DFT results

[r2SCAN+SOC] Y3AsTe2 (P-3m1, trigonal): formation energy per atom = -1.68 eV per atom
[rVV10] GaNaCs2Cl6 (Fm-3m, cubic): formation energy per atom = -1.84 eV per atom
[PET-OMat-S+D3(BJ) (machine-learned potential)] Al2In2P3Sb (Pmm2, orthorhombic): formation energy per atom = -0.25 eV per atom
[r2SCAN] PdNaCsO2 (C2/m, monoclinic): formation energy per atom = -1.11 eV per atom
[HSE06] WAsO4 (Amm2, orthorhombic): formation energy per atom = -1.54 eV per atom
[LDA] CuSiAsS (R3m, rhombohedral): formation energy per atom = -0.34 eV per atom
[optB88-vdW] Cd5ZnS4Se2 (Cm, monoclinic) (remark: doubtful: it includes the strain energy of another functional's geometry): formation energy per atom = -0.70 eV per atom
[LDA] AlGa2BN4 (P-42m, tetragonal): formation energy per atom = -0.99 eV per atom